DFT results

KI (Pm-3m), (110) surface, 15.4 Å film by PBEsol+D3 => ionization potential 5.07 eV [experiment: KI (Fm-3m): ionisation energy = 7.19 eV (photoelectric threshold)]
orthorhombic YSc₂InAlN₅ (Imm2) by DFT-LDA (remark: doubtful: it includes the strain energy of another functional's geometry) => formation energy -1.76 eV per atom
monoclinic CdZnO₂ (Cm), neutral vacant Cd site, under +3% of biaxial strain in the (10-10) plane (on the ordered crystal's own axes), 36-atom cell, from the pure elements by SevenNet-0 (machine-learned potential) => formation energy 4.16 eV
cubic Si₄GeC₃ (P4̄3m), neutral vacant Si site, 32-atom cell by DFT-LDA (remark: doubtful) => density of states within about 0.4 eV of the Fermi level 0.160 states/eV per atom
9R-ZnS (112̄0) surface, 3.7 Å film by HSE06 hybrid DFT => calculated band gap 4.29 eV [experiment: bulk ZnS (phase not stated): band gap = 3.6 eV (300 K)]
L10 NiPd (P4/mmm), (110) surface, 3.8 Å film by DFT (PBE) => density of states within about 0.2 eV of the Fermi level 1.562 states/eV per atom, spin polarisation near the Fermi level -74.76 %, largest spin moment on one atom 0.894 μB
tetragonal Cu₃Al (P4/mmm), neutral Al-on-Cu antisite (site 2 of 2), 32-atom cell by DFT (PBEsol) => density of states within about 0.4 eV of the Fermi level 0.296 states/eV per atom
Al4P2AsSb (Pm) by revTPSS => formation energy -0.37 eV per atom